{"formula": "oxygen vacancy (V_O) close to the interface between amorphous La₂O₃ and amorphous SiO₂", "case": "d = 3.1 Å into a-La₂O₃ from interface 1, 4 La nearest neighbors, E_F − E_V(a-La₂O₃) = 0, O₂-molecule chemical potential", "xc": "HSE", "remark": "one site in one model; a lower structure may be missing; not checked against measurements", "formation energy (charge +2) [eV]": -2.08}
{"formula": "hexagonal TiB₂", "sg": "P6/mmm, hexagonal", "case": "Ir dissolved, element-rich limits at μ_i = μ_i(pure element) or where a vacancy formation energy reaches zero, other compounds neglected", "xc": "r²SCAN", "remark": "not checked against measurements; may not be converged with the cell's size; this route is in doubt", "equilibrium activation energy of diffusion as an interstitial, from its most stable site (Ti-rich) [eV]": 7.23, "equilibrium activation energy of diffusion as an interstitial, from its most stable site (B-rich) [eV]": 9.88}